Computed values

When C1 Hf1 Sb1 Zr1 [P-3m1, no. 164] is calculated with HSE12s, the theoretical band gap Eg is 0.00 eV.
When Ti3AlN [R-3m] is calculated with HSE12, the theoretical band gap Eg is 0.00 eV.
We ran r2SCAN meta-GGA on the (110) face of Mo10 Ta1 [C2/m, no. 12] (12.4 Å film) and found that its theoretical band gap Eg is 0.00 eV.
We ran HSE06 hybrid DFT on Au8 Cu1 Ge2 [C2/m, no. 12] and found that its theoretical band gap Eg is 0.00 eV.
When the (100) face of Ni3 Pt1 [I4/mmm, no. 139] (5.4 Å film) is calculated with r²SCAN+rVV10, the theoretical band gap Eg is 0.00 eV.
When Y2O3 (Ia-3) is measured, the band gap is 5.6 eV (approximate). When Gd2S3-type Y2O3 [Pnma, no. 62] is calculated with DSH, the theoretical band gap Eg is 5.43 eV.
We ran r2SCAN meta-GGA on the (110) face of Au1 Y3 Zn2 [P4/mmm, no. 123] (5.0 Å film) and found that its theoretical band gap Eg is 0.00 eV.
When the (0001) face of Pt3 Te2 [R32, no. 155] (10.6 Å film) is calculated with HSE06 hybrid DFT, the theoretical band gap Eg is 0.00 eV.
When the (110) face of Au4 Ca3 Ge2 [C2/m, no. 12] (8.2 Å film) is calculated with HSE06 hybrid DFT, the theoretical band gap Eg is 0.00 eV.
We ran HSE06 hybrid DFT on the (010) face of In1 Sn5 [Cmmm, no. 65] (7.2 Å film) and found that its theoretical band gap Eg is 0.00 eV.
We ran r2SCAN meta-GGA on the (010) face of Li2 O3 Pb1 [C2/c, no. 15] (13.9 Å film) and found that its theoretical band gap Eg is 1.51 eV.
We ran HSEsol on the (11-20) face of B3 V1 [R-3m, no. 166] (7.3 Å film) and found that its theoretical band gap Eg is 0.00 eV.
We ran r²SCAN+rVV10 on the (110) surface of MgPtPdGe [F-43m] (4.4 Å film) and found that its theoretical band gap Eg is 0.00 eV.
When the (001) face of Pb1 Sr2 [Pnma, no. 62] (10.1 Å film) is calculated with DFT (PBEsol) (remark: doubtful: the gap is so narrow that the bands may be crossed or inverted), the theoretical band gap Eg is 0.12 eV.
We ran optPBE-vdW on a slab cut parallel to the (100) plane of Mn1 Si1 Sr1 (about 10 Å thick (on the ordered crystal's own axes)) and found that its theoretical band gap Eg is 0.00 eV.
When Ca2 Hg1 O3 [Immm, no. 71] is calculated with HSE06 hybrid DFT, the theoretical band gap Eg is 1.79 eV.
When ZrTi2Nb6 [C2/m] is calculated with WC, the theoretical band gap Eg is 0.00 eV.
We ran DFT-LDA on the (100) surface of YHfSb [P4/nmm] (8.5 Å film) and found that its theoretical band gap Eg is 0.00 eV.
We ran r2SCAN meta-GGA on a slab cut parallel to the (001) plane of Sr1 Zn1 (about 12 Å thick, with Si for the outermost Zn) and found that its theoretical band gap Eg is 0.00 eV.
We ran LDA (VWN) on the (010) surface of GaAlNSb [Cc] (7.5 Å film) and found that its theoretical band gap Eg is 0.52 eV.
When As1 Fe4 Nb2 P3 Zr2 [Pm, no. 6] is calculated with HSE06 hybrid DFT, the theoretical band gap Eg is 0.00 eV.
We ran HSEsol on the (001) face of Cu1 Ni2 [C2/c, no. 15] (10.1 Å film) and found that its theoretical band gap Eg is 0.00 eV.
We ran HSE06 hybrid DFT on the (001) face of Cu1 S2 Sr1 [Cmcm, no. 63] (9.0 Å film) and found that its theoretical band gap Eg is 1.55 eV.
We ran HISS on the (11-20) face of As1 In4 N3 [P3m1, no. 156] (3.7 Å film) and found that its theoretical band gap Eg is 2.64 eV.
We ran HISS on Hf5MoRu4 [P4/mmm] and found that its theoretical band gap Eg is 0.00 eV.
We ran sX-LDA on the (11-20) face of Cs3 K2 Rb1 Sb2 [P3m1, no. 156] (15.4 Å film) and found that its theoretical band gap Eg is 0.17 eV.
When the (010) face of Cu1 La1 Ni1 Y1 [Amm2, no. 38] (7.5 Å film) is calculated with HSE06 hybrid DFT, the theoretical band gap Eg is 0.00 eV.
When Hf4 Os1 Ru1 Ti2 [P4/mmm, no. 123] is calculated with SCAN, the theoretical band gap Eg is 0.00 eV.
When O8 Sc1 Ta2 Y1 [P2, no. 3] is calculated with B3LYP, the theoretical band gap Eg is 6.08 eV.
In the lab, BAs (F-43m) shows a band gap of 1.81 eV (cubic). When cubic BAs [F-43m, no. 216] is calculated with DFT-LDA, the theoretical band gap Eg is 1.14 eV.
When Sc4Ru3Fe [I4/mmm] is calculated with HSE06 hybrid DFT, the theoretical band gap Eg is 0.00 eV.
We ran HSE06 hybrid DFT on the (110) face of Cd3 Hg1 O4 [Pmn2_1, no. 31] (9.6 Å film) and found that its theoretical band gap Eg is 1.53 eV.